tetragonal Hf3ZrO8 (P-42m), +1% (001) biaxial strain, out-of-plane dimension fixed | GGA-PBEsol (remark: doubtful) | d_min(O–first shell) 2.055 Å
β-ZnP2O6 | GGA-PBEsol | d_min(O–first shell) 1.488 Å | maximum distance from O to its first-shell neighbors 1.615 Å
LaTa3O9 (C2/m) | GGA-PBEsol | d_min(O–first shell) 1.895 Å | maximum distance from O to its first-shell neighbors 2.101 Å
Li2TaNbO6 (C2) | GGA-PBEsol | d_min(O–first shell) 1.949 Å | maximum distance from O to its first-shell neighbors 2.087 Å
monoclinic PbFe2O4 (Cc) | GGA-PBE | d_min(O–first shell) 1.843 Å | maximum distance from O to its first-shell neighbors 1.882 Å
monoclinic WMoO6 (P21/m) | GGA-PBEsol | d_min(O–first shell) 1.718 Å | maximum distance from O to its first-shell neighbors 1.900 Å
monoclinic HfTi2O6 (C2) | GGA-PBEsol | d_min(O–first shell) 1.804 Å | maximum distance from O to its first-shell neighbors 1.944 Å
monoclinic TaNbO5 (Pm) | GGA-PBEsol | d_min(O–first shell) 1.868 Å | maximum distance from O to its first-shell neighbors 2.161 Å
monoclinic Ta2O5 (C2/m) | GGA-PBEsol | d_min(O–first shell) 1.857 Å | maximum distance from O to its first-shell neighbors 2.070 Å
monoclinic Cu2TlSe2O10 (C2/m) | GGA-PBEsol | d_min(O–first shell) 1.624 Å | maximum distance from O to its first-shell neighbors 1.878 Å
monoclinic SiGe3O8 (C2) | GGA-PBEsol | d_min(O–first shell) 1.629 Å | maximum distance from O to its first-shell neighbors 1.758 Å
diopside (CaMgSi2O6) (C2/c) | r²SCAN | d_min(O–first shell) 1.591 Å | maximum distance from O to its first-shell neighbors 1.688 Å
θ-Al2O3 | GGA-PBEsol | d_min(O–first shell) 1.763 Å | maximum distance from O to its first-shell neighbors 2.002 Å
monoclinic Zn3GeO4 (Cm) | GGA-PBEsol (remark: doubtful) | d_min(O–first shell) 1.870 Å | maximum distance from O to its first-shell neighbors 2.154 Å
monoclinic SrHfTa2O8 (Cm) | GGA-PBEsol | d_min(O–first shell) 1.844 Å | maximum distance from O to its first-shell neighbors 2.117 Å
monoclinic Sc2GeSiO7 (Cm) | GGA-PBE | d_min(O–first shell) 1.618 Å | maximum distance from O to its first-shell neighbors 1.768 Å